Crystal; Symmetry; System; Method; Remark; Formation energy E_f [eV]
Hf3Ta2NbC6; P-1; neutral Nb-on-Hf antisite (site 1 of 2), 24-atom cell, from the pure elements; SevenNet-0 (machine-learned potential); -; 1.05
La2Rh3Co2B4; Fmmm; neutral La vacancy, 33-atom cell, from the pure elements; vdW-DF-cx; doubtful: it includes the strain energy of another functional's geometry; 3.54
HfSnO4; I-4m2; neutral tin-site vacancy (V_Sn), 30 atoms per supercell, pure elements as reference; SCAN; doubtful: it includes the strain energy of another functional's geometry; 11.96
Y2CuAl7; P4mm; neutral aluminum-site vacancy (V_Al) (site 2 of 5), 30 atoms per supercell, pure elements as reference; optPBE-vdW; doubtful: it includes the strain energy of another functional's geometry; 0.14
LaIrCoSi2; I-4m2; neutral cobalt-site vacancy (V_Co), 25 atoms per supercell, pure elements as reference; HSE06 hybrid DFT; doubtful: it includes the strain energy of another functional's geometry; 1.62
Rb2Ag2ZrSe2Te2; C2; neutral Se interstitial, 36-atom cell, from the pure elements; DFT (PBEsol); -; 0.50
ordered PdTe1.25S0.75; P3m1; neutral palladium-site vacancy (V_Pd) (site 4 of 4), 36 atoms per supercell, pure elements as reference; r2SCAN meta-GGA; doubtful: it includes the strain energy of another functional's geometry; 0.96
Ti12AgIn3; P4/mmm; neutral indium-site vacancy (V_In) (site 1 of 2), 32 atoms per supercell, pure elements as reference; r2SCAN meta-GGA; -; 3.80
HfTi2SiO8; Imm2; neutral silicon-on-titanium antisite defect (Si_Ti) (site 1 of 2), 48 atoms per supercell, pure elements as reference; r2SCAN+D3(BJ); doubtful: the cell's symmetry or starting geometry may have kept it from a lower structure; 1.97
La2Ni4AgSi3; P-4m2; neutral silicon-on-nickel antisite defect (Si_Ni) (site 2 of 3), 30 atoms per supercell, pure elements as reference; r2SCAN meta-GGA; -; 0.44
Cu2Ge; P4/nmm; neutral copper-site vacancy (V_Cu) (12-fold site), copper-rich, 24 atoms/cell; PET-OMAD-S (machine-learned potential); -; 0.70
ordered BaSe0.25Te0.75; Cmmm; neutral barium-site vacancy (V_Ba) (next to 2 Se and 4 Te), 32 atoms per supercell, pure elements as reference; r2SCAN+D3(BJ); -; 7.03